First-principles data

At the PBE+D3(BJ) level, Sn₂SSe₂Te in No. 156 (+2% (0001) biaxial strain, out-of-plane dimension fixed) shows an average DOS within approximately ±0.2 eV of the Fermi level of 0.212 states/eV per atom, a strain energy of 7.334 meV/atom and an avg. in-plane stress (+ = tension) of 2.221 GPa.

At the GGA-PBEsol level, Sr₂Pd₄As₂SbP in No. 99 shows an average DOS within approximately ±0.2 eV of the Fermi level of 0.425 states/eV per atom.

At the GGA-PBEsol level, CoPd2Si6 in Immm shows an average DOS within approximately ±0.2 eV of the Fermi level of 0.196 states/eV per atom.

According to GGA-PBE, epsilon-Ag₃Sn in No. 59 has an average DOS within approximately ±0.2 eV of the Fermi level of 0.260 states/eV per atom.

At the GGA-PBEsol level, TaCo2 in Fd-3m shows an average DOS within approximately ±0.2 eV of the Fermi level of 1.355 states/eV per atom, a spin polarization near the Fermi level of -19.10 % and a maximum atom-resolved spin moment of 0.344 μB.

At the DFT-LDA level, VPtSSe₃ in No. 6 (remark: doubtful) shows an average DOS within approximately ±0.2 eV of the Fermi level of 0.425 states/eV per atom and a spin polarization near the Fermi level of 52.28 %.

At the LAK level, Hf5MoC4 in P-3m1 (at 6 GPa) shows an average DOS within approximately ±0.2 eV of the Fermi level of 0.330 states/eV per atom.

According to r²SCAN, TaHfSi₂ in No. 11 has an average DOS within approximately ±0.2 eV of the Fermi level of 0.383 states/eV per atom.

According to DFT-LDA, CuSiN₂ in No. 122 (pressurized to 2.5 GPa) (remark: doubtful) has an average DOS within approximately ±0.2 eV of the Fermi level of 0.870 states/eV per atom and a spin polarization near the Fermi level of 5.77 %.

At the r²SCAN level, NiPtAl₅ in No. 160 shows an average DOS within approximately ±0.2 eV of the Fermi level of 0.363 states/eV per atom.

At the r²SCAN level, TiSi2-type TiGe₂ ([010], [001] shear strain component = +1.8%) shows an average DOS within approximately ±0.2 eV of the Fermi level of 0.328 states/eV per atom.

At the GGA-PBE level, HgIn in No. 166 shows an average DOS within approximately ±0.2 eV of the Fermi level of 0.439 states/eV per atom and a Fermi velocity averaged over the Fermi surface of 11.86 10⁵ m/s.